DFT results

With r²SCAN, we obtain for the lead zirconium hafnium oxide Pb2ZrHfO6 [Pmm2] (ε_biax = -1% in the (001) plane) (remark: doubtful) a hole effective mass (harmonic mean over directions) of 0.578 mₑ.
With MACE-MPA-0 (machine-learned potential), we obtain for NaTiSi2O6 pyroxene [C2/c] (uniaxially strained by +1.5% along [100], zero transverse strain) a strain energy of 1.412 meV per atom and a uniaxial stress (+ tensile, − compressive) of 2.620 GPa.
With PET-OMAD-S (machine-learned potential), we obtain for the tantalum vanadium nitride TaVN2 [P-6m2] (+2% (0001) biaxial strain, out-of-plane dimension fixed) a lowest zone-centre optic mode frequency (negative when imaginary) of 200.4 cm⁻¹.
With PBEsol, we obtain for the La-In compound La2In [P6_3/mmc] (ε_biax = +1% in the (0001) plane) a cell volume per atom of 31.4 Å3/atom.